DFT results

According to r²SCAN, L12 NbIr₃ (relaxed using the r2SCAN functional) has a product ρλ of resistivity and mean free path (constant mean free path) of 12.6 ×10⁻¹⁶ Ω m². At the HSE level, wurtzite AlN with Mg on 25% of the cation sites and Hf on 25% of the cation sites, with the dopants confined to every second basal plane (stress-free, Al24Mg12Hf12N48 cell) shows a longitudinal sound speed along c at open circuit of 6.60 km/s. According to r²SCAN, Zn on the In site complexed with a H interstitial defect in c-In₂O₃ (q = 0, 6-fold coordinated In site, host In–O bond lengths 2.13–2.23 Å) (remark: such values missed their lab check) has an initial-state O 1s binding-energy shift from the perfect crystal (one atom 1.5 Å from the defect's centre) of 0.70 eV, an initial-state O 1s binding-energy shift from the perfect crystal (one atom 1.6 Å from the defect's centre) of -0.08 eV, an initial-state O 1s binding-energy shift from the perfect crystal (mean over 2 atoms 2.6 Å from the defect's centre, the lower in value of 2 sorts there) of -0.26 eV, an initial-state O 1s binding-energy shift from the perfect crystal (one atom 2.6 Å from the defect's centre, the higher in value of 2 sorts there) of -0.01 eV, an initial-state O 1s binding-energy shift from the perfect crystal (one atom 2.8 Å from the defect's centre) of -0.15 eV and an initial-state O 1s binding-energy shift from the perfect crystal (mean over 2 atoms 3.6 Å from the defect's centre) of 0.03 eV. According to r2SCAN ΔSCF on r2SCAN+rVV10 geometries, a surface Zn atom (bonded to 3 O, and to Cl of the adsorbate; 1.5 Å below the adsorbate-free surface's top heavy atom) beside intact adsorbed Cl2 on bare, unpassivated amorphous InGaZnO₄ (at a coverage of 0.86/nm²) (remark: its lab check passed, but had no case like this; one small patch, and a learned potential made the glass; partly dissociated, with a bond stretched by over 18%; its calibration, in a metal, may not carry over; at best metastable, as a reacted form is lower) has a core-level Zn 2p3/2 binding energy (from the vacuum level of the adsorbate-free surface, calibrated to one measured line) of 1027.51 eV. At the PBE0-D3(BJ) on r2SCAN+rVV10 geometries level, the reaction Si-CH3 + H2O → Si-OH + CH4 of one molecule with one Si-CH3 bond in organosilicate glass (SiCOH) with two methyl groups to three Si (modelled as Si27C18O45H54) (at one 1.84 Å bond picked for a low product, with the attacked Si bonded to 3 O and 1 C, and the leaving C to 3 H and 1 Si at angles of 107°, 112° and 113° to the bond) (remark: the same calculation in r2SCAN+rVV10 missed its lab check on reaction energies; the glass is a bond-switching model) shows a reaction energy (from the free gas and the empty glass, with the by-product removed to the gas, negative if favourable) of -1.23 eV. At the harmonic transition-state theory on RPBE//rev-vdW-DF2 level, the H-transfer step from adsorbed HCO to the Pt(111) surface, HCO* → CO* + H* shows a log10 of the forward rate constant in s⁻¹ (200 °C) of 9.9, a log10 of the forward rate constant in s⁻¹ (300 °C) of 10.3, a log10 of the forward rate constant in s⁻¹ (400 °C) of 10.6 and a log10 of the backward rate constant in s⁻¹ (300 °C, per site at unit coverages) of 2.5. According to rev-vdW-DF2, the reaction Co(acac)2(g) + 2 SiH2I2(g) → CoSi2(s) + 2 CH3CCH(g) + 2 HCHO(g) + 2 CO(g) + H2(g) + 4 HI(g) (acac: acetylacetonate) (remark: this method missed its lab check, putting depositions too far uphill) has an electronic reaction energy of 9.34 eV, a reaction free energy with each gas at 1 bar (200 °C) of 2.78 eV, a reaction free energy with each gas at 1 bar (300 °C) of 1.60 eV and a reaction free energy with each gas at 1 bar (400 °C) of 0.42 eV. According to DD-PBE0 on HSE06 geometries, Al on the Si site complexed with F on the O site in alpha-quartz SiO₂ [P3₂21] (charge +1, spin 1/2, about C1 symmetry, nucleus: Si with 4 O at 1.60 to 1.63 Å, 3.65 Å from the atom with the most spin) (remark: HSE06, which gave the structure, may spread the hole too far; the isotropic part lacks core polarization) has an isotropic ²⁹Si hyperfine coupling a of 12.5 MHz and an axial ²⁹Si hyperfine coupling b (A∥ = a + 2b) of -0.39 MHz. At the r²SCAN level, O interstitial at an asymmetric CSL boundary in bcc Mo, Σ = 17, θ = 61.9°, boundary planes (1 5̄ 5)/(7̄ 1̄ 1) (position 7 in the MLIP stability order of 60 sites (most stable = 1), coverage of 0.71 solute atoms per nm²) (remark: not checked against measurements; the solute changed the boundary's structure) shows a segregation energy from its most stable site in bulk Mo (negative if bound) of -2.25 eV. At the r2SCAN+rVV10 level, the reaction GeH4(g) + Cl* → GeH3* + HCl(g) (exchange with a surface group; the two bonds swap partners) at a surface Si atom on Cl-terminated Si(001)-(2×1) (surface supercell of 2.36 nm²) (remark: not checked against measurements; includes a rearrangement after desorption) shows an overall barrier (largest rise from any state to a later one, desorption included) of 1.84 eV. According to r2SCAN+rVV10, AlMe2Cl adsorbed on fluorinated wurtzite ZnO(0001), with 5.6 bridging F per nm² (coverage 0.92 per nm², intact) (remark: the slab has an unscreened polarization field; at best metastable, as a reacted form is lower in r2SCAN+rVV10; a bond of the surface opens) has a shortest bond from adsorbate Cl to surface Zn of 2.53 Å, a shortest bond from adsorbate Al to surface F of 1.75 Å, a largest change in Al-Cl bond length on adsorption of 0.227 Å and a largest change in Al-C bond length on adsorption of 0.024 Å. According to ωB97M-V//ωB97X-D3(BJ), the formation of the V(OH)⁺/OH⁻ ion pair in electron collisions with free V(OH)₂ molecules (remark: not checked against measurements) has a thermochemical threshold energy at 0 K of 10.16 eV.